r2SCAN-D4/SMD//B3LYP-D4 gives the aqueous cleavage of the Si-O bond of Si(OH)2-O in the ring Si(OH)2O(Si(OH)2O) (a cluster model of strained SiO2) by water (helped by H3PO4) (extra explicit waters: 3, etchant: 1 M, mechanism: associative) (remark: this method missed its lab check; the change with temperature is unreliable) a log10 of the per-bond transition state theory rate in s⁻¹ at 80 °C in 1 M etchant of 8.0 and a log10 of the per-bond transition state theory rate in s⁻¹ at 160 °C in 1 M etchant of 6.7. LDA predicts that polar orthorhombic (Pca21) ZrO2 with Lu on 3.12% of the cation sites and Ta on 3.12% of the cation sites (stress-free, one quasi-random Zr30LuTaO64 cell, lowest unconstrained path found for polarization reversal in 32 formula units) (remark: not checked against measurements) has a polarization switching barrier of 31.2 meV per formula unit. transition-state theory on optB88-vdW//r2SCAN+rVV10 gives tricarbonyl(trimethylenemethane)ruthenium adsorbed on a full inhibitor layer of trimethylamine (bound by NMe3 → C3H8N* + ½ H2; 3.2 per nm²) on clean Ru(0001) (A = 1.57 nm² per cell) (remark: not checked against measurements; it binds more strongly between the inhibitors; rates may be too high at low temperature; with estimated vibrations) an Arrhenius Ea for molecular desorption at 250 °C of 0.68 eV, a decadic logarithm of the molecular desorption rate constant in s⁻¹ at 150 °C of 9.4, a decadic logarithm of the molecular desorption rate constant in s⁻¹ at 250 °C of 11.0 and a decadic logarithm of the molecular desorption rate constant in s⁻¹ at 350 °C of 12.0. B2GP-PLYP-D3(BJ)//ωB97X-D3(BJ) predicts that the unimolecular decomposition of C2F5CH2OH(g) to CF3CF2CHOH(g) and H(g) (parent molecule: 2,2,3,3,3-pentafluoro-1-propanol) (remark: not checked against measurements) has an energy required to break the bond at T = 0 K of 3.94 eV. HSE06 gives oxygen vacancy near the a-HfO2/a-InGaZnO4 interface (z = 2.0 Å into a-InGaZnO4 (z = 0 at interface 2), bonding neighbors: 2 Ga, 1 In, 1 Zn) (remark: one site in one model; shallow levels aren't counted; a nearby site is lower; a lower state of another sort isn't counted; a lower structure may be missing) a thermodynamically stable charge state for all Fermi levels in the gap of amorphous InGaZnO4 of 2 e. rev-vdW-DF2 gives one P-for-Si substitution 1.5 Å deep in CoSi2(111) with Si termination a height of the phosphorus atom over the uppermost atoms of the pristine surface of -1.46 Å, an off-site relaxation distance of phosphorus of 0.00 Å, a nearest-neighbor P–Co distance of 2.25 Å, a nearest-neighbor P–Si distance of 2.66 Å, a Bader charge on P of -0.31 e and a largest host-lattice atomic displacement u_max of 0.07 Å. r2SCAN gives an O atom (bonded to 1 Ga and 2 Zn; 3.76 Å from the defect) at interstitial H (charge -1; as a hydroxyl; nearest metals Zn at 2.4 Å, Ga at 2.6 Å, Ga at 2.7 Å, Zn at 3.0 Å and Ga at 3.0 Å) in amorphous In-Ga-Zn oxide (In:Ga:Zn = 1:1:2) (remark: such values missed their lab check; a learned potential made the glass; metals trap two of the electrons, and in HSE06 such forms are almost never as stable as charge +1) a ¹⁷O quadrupolar coupling constant C_Q of 4.73 MHz and an asymmetry parameter of the nuclear quadrupole interaction of 0.67. r2SCAN+rVV10 gives Rh/Rh(111), single adatom at an A-type step with alternating Rh and Ag edge atoms (remark: this method missed its lab check on barriers; the adatom is metastable, as it's lower once it enters or rearranges the surface; the slab's magnetism may be an artefact; the added element's arrangement is assumed) a diffusion barrier for hops on the terrace above the step of 0.280 eV, a diffusion barrier for hopping along the lower step edge of 0.692 eV, a Schwoebel barrier for hopping over the step edge (descent saddle less terrace saddle) of 0.975 eV and an additional step-edge barrier for exchange descent, taken as descent saddle energy minus terrace saddle energy of 0.197 eV. RPBE-D3//r2SCAN+rVV10 gives dried amorphous SiO2 with strained, exposed Si sites, 1.4 free OH/nm² and adsorbed Mo(C6H6)2 (undissociated, 0.69 molecules/nm²) (remark: the same calculation in r2SCAN+rVV10 missed its lab check; one small patch, and a learned potential made the glass; the surface is metastable, as it has a lower form) an Ead (negative values indicate attraction to the surface) of -1.01 eV. rev-vdW-DF2 predicts that the decomposition of surface-bound MoF6 to surface-bound MoF5 and F on Mo(110) with 10.7 coadsorbed Si atoms per nm² (in-plane cell area 1.12 nm²) (remark: this method missed its lab check on clean surfaces' barriers; the surface itself rearranges; only an estimate, as no saddle converged; further bonds break past the saddle) has an ETS − EIS, with the adsorbed reactant as initial state of 0.11 eV and a transition-state energy referenced to the vapour-phase reactant of -1.79 eV. r2SCAN+rVV10 gives a Pca2_1 HfO2 (101) slab in vacuum (8 cation layers) (polar c axis, +1.5% in-plane biaxial strain, unpassivated) (remark: not checked against measurements; it may have no barrier to the lower form; only metastable) an out-of-plane distance between metal-ion layers 1 and 2, numbered from the positively poled face of 1.284 Å, an out-of-plane distance between metal-ion layers 2 and 3, numbered from the positively poled face of 2.066 Å, an out-of-plane distance between metal-ion layers 3 and 4, numbered from the positively poled face of 1.653 Å, an out-of-plane distance between metal-ion layers 4 and 5, numbered from the positively poled face of 1.823 Å, an out-of-plane distance between metal-ion layers 5 and 6, numbered from the positively poled face of 1.820 Å and an out-of-plane distance between metal-ion layers 6 and 7, numbered from the positively poled face of 1.923 Å. HSE06 (partly with r2SCAN force constants) + T-matrix and Boltzmann transport gives the Pb_Si defect in 4H-carborundum (P63mc, No. 186) (4H phase, 1×10^20 cm^-3 neutral defects on hexagonal Si sites, average over crystal directions) (remark: the same calculation in r2SCAN missed its lab check; from a small supercell, whose images affect the defect strongly) a κ_lat(200 K) of 184 W/mK, a κ_lat(400 K) of 116 W/mK and a κ_lat(600 K) of 86.1 W/mK. ωB97M-V/SMD//B3LYP-D4 with no outer waters predicts that the aqueous conversion of [Cu(C2H2N3)(H2O)] (linear, singlet, ligand bound by 1 ring N) to [Cu(C2H3N3)(OH)] (linear, singlet, ligand bound by 1 ring N, protonated at ring N) (balanced by liquid water; ligand, in any protonation state: 1,2,3-triazole) (remark: not checked against measurements) has a standard free energy change ΔG° at 25 °C of 9.0 kJ mol⁻¹. ωB97M(2)//PBE0-D3(BJ) predicts that the gas-phase reaction NbCl5(py) → NbCl5 + pyridine (py: pyridine) (remark: not checked against measurements) has a BDE at 298 K of 117.7 kJ mol⁻¹. PBEsol gives silicon-doped Hf0.5Zr0.5O2 in the polar Pca2_1 phase, Si on 6.25% of cation sites ((111) film, 0% biaxial strain, Hf15Zr15Si2O64 SQS cell, single domain, axis 1 = long axis, axis 3 ∥ P (fluorite reference)) (remark: not checked against measurements) an elastic stiffness constant C11 of 303 GPa, an elastic stiffness constant C22 of 358 GPa, an elastic stiffness constant C33 of 367 GPa, an elastic stiffness constant C23 of 123 GPa, an elastic stiffness constant C13 of 96 GPa and an elastic stiffness constant C12 of 116 GPa. HISS gives one added water molecule (whole or as two hydroxyls) in amorphous Ga-Zn oxide (Ga:Zn = 5:1) (at a site beside a void where it rests at charge 0 as two hydroxyls, with O bonded to Ga at 1.90 Å, Ga at 1.93 Å, Zn at 2.18 Å, and O bonded to Ga at 1.89 Å) (remark: a learned potential made the glass; not checked against measurements, and a related check on crystals missed; one site in one model; includes a lasting rearrangement of the glass) an E(2 OH) − E(intact molecule) of -0.07 eV. RPBE on r2SCAN+rVV10 geometries gives single Ti atom on a pristine graphene monolayer without a substrate (remark: the same calculation in r2SCAN+rVV10 missed its lab check) a depth of the deepest binding site below the free-atom energy (positive if bound) of 1.13 eV and an energy at the top of the pass-through barrier, relative to the atom far from the sheet of 4.95 eV. PBE0-D3(BJ)//ωB97X-D3(BJ) gives gaseous RhHCl3I (remark: the singlet is spin-contaminated, so the true gap may be twice this; a species has a lower, rearranged form) an ES − ET of 4.1 kJ mol⁻¹. r2SCAN on HSE06 geometries gives the (Vac_Si + H_i) complex in diamond cubic elemental silicon (Fd-3m, No. 227) (charge -1, spin 1, about C3v symmetry, nucleus: Si with 4 Si at 2.36 Å, 3.95 Å from the atom with the most spin, mean of 3 alike) (remark: the ground state is unsure; the isotropic part lacks core polarization) an isotropic HFCC of ²⁹Si of -10.6 MHz and a ²⁹Si anisotropic hyperfine parameter b (with A∥ = a + 2b) of -1.56 MHz. r2SCAN+rVV10 predicts that adsorbed SiH2Cl2 on a bare β-Si3N4 (0001) surface (undissociated, 0.67 molecules/nm²) (remark: not checked against measurements; partly dissociated, with a bond stretched by over 18%; the surface is metastable, as it has a lower form; at best metastable, as a reacted form is lower in r2SCAN+rVV10) has an Ead (negative values indicate attraction to the surface) of -3.48 eV. r2SCAN+rVV10 gives the reaction Hf-O + HF → Hf-F + H-O of one molecule with one Hf-O bond in Hf2Si2O5N2 with an amorphous structure (one site chosen for a low TS energy: bond length 2.04 Å, Hf under attack bound to 2 N and 3 O, departing O bound to 3 Hf at 100° and 143° from the bond) (remark: barely checked against measurements; a learned potential made the glass; probably about 0.2 eV too low, to judge by coupled cluster on molecules; the search is unsure in glasses with a metal; the attacked bond doesn't fully break) a barrier height ΔE‡ relative to the infinitely separated molecule and glass of -0.79 eV and an activation energy relative to the molecule's lowest-energy state next to the bond of 0.10 eV. r2SCAN predicts that an additional rhodium atom in the amorphous HfO2 matrix (q = +1, midgap Fermi level, mean over the most stable site in each supercell) (remark: not checked against measurements; a learned potential made the glass; the glass settled further in some cells) has a solution energy referenced to bulk Rh of 1.71 eV and a solution energy with a gas-phase Rh atom as reference of -3.70 eV. scalar-relativistic r2SCAN predicts that the isolated neutral Ar–Xe diatomic system (lowest electronic state found, relative to the separated-atom limit) (remark: this method missed its lab check on noble gases' repulsion below 80 eV) has a V(r = 0.6 Å) of 1006.7 eV, a V(r = 0.7 Å) of 611.4 eV, a V(r = 0.8 Å) of 398.1 eV, a V(r = 0.9 Å) of 270.8 eV, a V(r = 1 Å) of 189.5 eV and a V(r = 1.1 Å) of 134.2 eV. LC-ωPBE-D3(BJ)/SMD//B3LYP-D4 predicts that HF-induced Si–Si bond scission in the silicon model cluster Si(SiH3)F2–SiH3 in the aqueous phase (extra explicit waters: 6, etchant: 1 M, mechanism: associative) (remark: this method missed its lab check; the change with temperature is unreliable; B3LYP-D4 and ωB97M-V disagree, so the saddle may be misplaced) has a log10 of the per-bond transition state theory rate in s⁻¹ at 80 °C in 1 M etchant of -3.1. RPBE on r2SCAN+rVV10 geometries predicts that one Li atom on a freestanding ML h-BN membrane with a tetra-vacancy (N site and its three nearest-neighbour sites empty) (remark: the same calculation in r2SCAN+rVV10 missed its lab check) has a depth of the deepest binding site below the free-atom energy (positive if bound) of 3.38 eV and a relative energy of the deepest site (zero: adatom on pristine sheet) of -3.44 eV. r2SCAN+rVV10 predicts that wurtzite AlN co-doped with Ca (8.33% of cation sites) and Ti (8.33% of cation sites) ((0001) film, biaxial strain ε = -2%, one quasi-random cation arrangement in an Al40Ca4Ti4N48 cell) has a calculated density of 3.396 g/cm³, an effective polar phonon wavenumber perpendicular to c of 649 1/cm and an effective polar phonon frequency parallel to c of 568 1/cm. r2SCAN+rVV10 gives initially bare TiN(100), after adsorbing 1.4 H per nm² (0.71 nm² cell) a Φ of 3.64 eV and a work function shift with respect to the unmodified surface of 0.84 eV. r2SCAN with HSE06 band edges gives N on S's site in zinc-blende CdS (F-43m) (remark: such peaks were too low in GaN; this method missed its lab check on levels) a peak emission energy Eem for electron capture at charge 0 (if radiative) of 1.03 eV. rev-vdW-DF2//r2SCAN+rVV10 predicts that the reaction SiH3(NiPr2) → SiH2(NiPr2)* + H* (SiH3(NiPr2) = (diisopropylamino)silane) at a full inhibitor layer of (dimethylamino)trimethylsilane (bound by SiMe3(NMe2) → SiC5H14N* + ½ H2; 2.0 per nm²) on clean W(110) (A = 1.48 nm² per cell) (remark: not checked against measurements; an unconfirmed saddle; the inhibitors move aside, over an unknown barrier) has a TS energy relative to separated reactants of -1.45 eV. ωB97M-V//ωB97X-D3(BJ) predicts that the gas-phase ion-pair formation e⁻ + SiH2Ph → SiH2⁻ + Ph⁺ + e⁻ (remark: not checked against measurements) has a reaction threshold energy from thermochemistry at 0 K of 10.26 eV. r2SCAN+rVV10 predicts that FE Hf0.5Zr0.5O2(001) (Pca2_1) between Si-terminated CoSi2(001) plates with no voltage across them (10 cation planes thick, ordered alloy, fluorite-type CoSi2 strained to fit the film, abrupt single-domain model, polarization counted from cubic fluorite, planes counted from the interface that the polarization points away from) (remark: not checked against measurements; the electrode is strained by up to 5.1%) has a mean net Bader charge on the cations of cation layer 7 of 2.67 e, a mean net Bader charge on the cations of cation layer 8 of 2.67 e, a mean net Bader charge on the cations of cation layer 9 of 2.66 e and a mean net Bader charge on the cations of cation layer 10 of 2.30 e. r2SCAN-D4//ωB97X-D3(BJ) gives the gas-phase dissociative electron attachment e⁻ + CoH(chd) → CoH⁻ + chd (chd: 1,3-cyclohexadiene) (remark: not checked against measurements; a ground state's spin is unsure) a reaction threshold energy from thermochemistry at 0 K of 1.32 eV.